Q: What does r2SCAN give for NbFe5 (space group F-43m)?
A: The electronic density of states at the Fermi level N(EF) is 0.60 per eV per atom.

Q: What does r2SCAN give for PrNi4Cd (space group F-43m)?
A: The modulus of elasticity in shear is 54.6 GPa, the elastic modulus is 144 GPa, the Poisson's coefficient ν is 0.32, the density is 9.09 g cm⁻³, the bulk modulus under hydrostatic loading is 133 GPa and the elastic anisotropy (universal index) is 0.10.

Task: estimate the r2SCAN result for MoPd3Pt4 (space group I4/mmm).
Answer: modulus of elasticity in shear 86.2 GPa, elastic modulus 231 GPa, Poisson's coefficient ν 0.34, density 16.4 g cm⁻³, bulk modulus under hydrostatic loading 238 GPa and elastic anisotropy (universal index) 0.45

Q: What does r2SCAN give for W3Se2S4 (space group P-6m2)?
A: The r2SCAN Eg w/o SOC is 1.06 eV.

Q: What does r2SCAN give for Ca2Rh3CuSn4 (space group P-4m2)?
A: The Bader volume averaged over Ca sites is 14.8 Å^3, the Bader volume averaged over Rh sites is 24.6 Å^3, the Bader volume averaged over Cu sites is 17.5 Å^3 and the Bader volume averaged over Sn sites is 23.3 Å^3.

Q: What does r2SCAN+rVV10 give for Ti2PS10 (space group P21212)?
A: The pressure derivative of the band gap is -3.3 meV/GPa, the calculated ∂Eg/∂(ln V) is 0.04 eV, the calculated volume deformation potential of the minimum direct band gap is 0.26 eV and the bulk modulus under hydrostatic loading is 13.4 GPa.

Task: estimate the r2SCAN+U shifted to the HSE06 gap result for FrMgVF6 (space group Imma).
Answer: long-wavelength index of refraction 1.50, ε∞ 2.26, RI at 589 nm 1.51, birefringence in the long-wavelength limit 0.021, 589 nm birefringence 0.022 and Abbe no. 79

Q: What does r2SCAN give for MnCoRhAl (space group F-43m)?
A: The E_form is -0.57 eV atom⁻¹.

Q: What does r2SCAN+rVV10 give for PdBiSb (space group P21/m)?
A: The Sb 5s electron count per atom (filled states) is 1.8, the normalized first moment of the occupied Sb 5s projected density of states about EF is -9.28 eV, the Sb 5p electron count per atom (filled states) is 3.2 and the normalized first moment of the occupied Sb 5p projected density of states about EF is -3.47 eV.

Q: What does r2SCAN give for Ca2Sc2Sb2O (space group I4/mmm)?
A: The Sc NQCC (absolute value) is 18.1 MHz, the highest pure quadrupole resonance frequency of scandium is 3.64 MHz, the electric field gradient Vzz at Sb is 3.16 ×10²¹ V/m², the quadrupole asymmetry parameter for antimony is 0.14, the Sb NQCC (absolute value) is 41.4 MHz and the highest pure quadrupole resonance frequency of antimony is 12.4 MHz.

Task: estimate the r2SCAN result for CrRu4Al3 (space group P4/mmm).
Answer: E_form -0.54 eV atom⁻¹

Task: estimate the r2SCAN+U result for LiFeMo2O8 (space group P-1).
Answer: ΔE_hull 0.0 meV atom⁻¹ and density 3.97 g cm⁻³